With RPA, we obtain for Cl₄Ti (P2₁/c, no. 14) (on the r2SCAN+rVV10 structure) (remark: from hcp Ti) an E_f of -1.68 eV/atom.